Calculated properties

Compound, Space group, System, Theory, Result
rhombohedral CaGd2Cu2Al7, R-3m, 155Gd Mössbauer parameters, r²SCAN, δ(Gd) relative to the SmPd3 source 0.40 mm/s; quadrupolar coupling constant at the Gd nucleus 1.26 mm/s; Vzz(Gd) 2.87 ×10²¹ V/m²; asymmetry parameter of the electric field gradient at Gd 0.00
orthorhombic GdNiGe2, Cmcm, 155Gd Mössbauer parameters, r²SCAN, δ(Gd) relative to the SmPd3 source 0.64 mm/s; quadrupolar coupling constant at the Gd nucleus 2.27 mm/s; Vzz(Gd) 5.17 ×10²¹ V/m²; asymmetry parameter of the electric field gradient at Gd 0.43
monoclinic KGdW2O8, C2/c, 155Gd Mössbauer parameters, r²SCAN, δ(Gd) relative to the SmPd3 source 0.58 mm/s; quadrupolar coupling constant at the Gd nucleus -2.61 mm/s; Vzz(Gd) -5.92 ×10²¹ V/m²; asymmetry parameter of the electric field gradient at Gd 0.55
GdScO3, P63/mmc, 155Gd Mössbauer spectrum, r²SCAN, δ(Gd) relative to the SmPd3 source 0.54 mm/s; quadrupolar coupling constant at the Gd nucleus 10.92 mm/s; Vzz(Gd) 24.8 ×10²¹ V/m²; asymmetry parameter of the electric field gradient at Gd 0.00
hexagonal GdAgO2, P6_3/mmc, 155Gd Mössbauer parameters, r²SCAN, δ(Gd) relative to the SmPd3 source 0.53 mm/s; quadrupolar coupling constant at the Gd nucleus 10.79 mm/s; Vzz(Gd) 24.5 ×10²¹ V/m²; asymmetry parameter of the electric field gradient at Gd 0.00
tetragonal GdPt2InSi, P4/nmm, 155Gd Mössbauer parameters, r²SCAN, δ(Gd) relative to the SmPd3 source 0.55 mm/s; quadrupolar coupling constant at the Gd nucleus 4.55 mm/s; Vzz(Gd) 10.3 ×10²¹ V/m²; asymmetry parameter of the electric field gradient at Gd 0.01
orthorhombic RbGdSiS4, Pnma, 155Gd Mössbauer parameters, r2SCAN+rVV10, δ(Gd) relative to the SmPd3 source 0.57 mm/s; quadrupolar coupling constant at the Gd nucleus 5.53 mm/s; Vzz(Gd) 12.6 ×10²¹ V/m²; asymmetry parameter of the electric field gradient at Gd 0.89
rhombohedral LiGdPo2, R-3m, 155Gd Mössbauer parameters, r2SCAN+rVV10, δ(Gd) relative to the SmPd3 source 0.53 mm/s; quadrupolar coupling constant at the Gd nucleus -0.26 mm/s; Vzz(Gd) -0.60 ×10²¹ V/m²; asymmetry parameter of the electric field gradient at Gd 0.13
tetragonal GdPt2AlSi, P4/nmm, 155Gd Mössbauer parameters, r²SCAN, δ(Gd) relative to the SmPd3 source 0.54 mm/s; quadrupolar coupling constant at the Gd nucleus 3.93 mm/s; Vzz(Gd) 8.94 ×10²¹ V/m²; asymmetry parameter of the electric field gradient at Gd 0.02
monoclinic NaGd(SO4)2, P2_1/m, 155Gd Mössbauer parameters, r²SCAN, δ(Gd) relative to the SmPd3 source 0.62 mm/s; quadrupolar coupling constant at the Gd nucleus 4.50 mm/s; Vzz(Gd) 10.2 ×10²¹ V/m²; asymmetry parameter of the electric field gradient at Gd 0.59
monoclinic Ra2GdAg5S6, C2/m, 155Gd Mössbauer parameters, r²SCAN, δ(Gd) relative to the SmPd3 source 0.57 mm/s; quadrupolar coupling constant at the Gd nucleus 2.70 mm/s; Vzz(Gd) 6.13 ×10²¹ V/m²; asymmetry parameter of the electric field gradient at Gd 0.48
tetragonal Ce8Gd2O19, P-4m2, 155Gd Mössbauer parameters, r²SCAN, δ(Gd) relative to the SmPd3 source 0.46 mm/s; quadrupolar coupling constant at the Gd nucleus -5.31 mm/s; Vzz(Gd) -12.1 ×10²¹ V/m²; asymmetry parameter of the electric field gradient at Gd 0.37
GdVO3, Pc, 155Gd Mössbauer spectrum, r²SCAN, δ(Gd) relative to the SmPd3 source 0.67 mm/s; quadrupolar coupling constant at the Gd nucleus 6.25 mm/s; Vzz(Gd) 14.2 ×10²¹ V/m²; asymmetry parameter of the electric field gradient at Gd 0.27
Gd(SH)2Cl, P21/m, 155Gd Mössbauer spectrum, r2SCAN+rVV10, δ(Gd) relative to the SmPd3 source 0.62 mm/s; quadrupolar coupling constant at the Gd nucleus 1.75 mm/s; Vzz(Gd) 3.98 ×10²¹ V/m²; asymmetry parameter of the electric field gradient at Gd 0.90
Ruddlesden-Popper SrGd2Al2O7, -, 155Gd Mössbauer parameters, r²SCAN, δ(Gd) relative to the SmPd3 source 0.57 mm/s; quadrupolar coupling constant at the Gd nucleus -9.04 mm/s; Vzz(Gd) -20.5 ×10²¹ V/m²; asymmetry parameter of the electric field gradient at Gd 0.00
hexagonal Gd3Mg3HgIn2, P-62m, 155Gd Mössbauer parameters, r²SCAN, δ(Gd) relative to the SmPd3 source 0.43 mm/s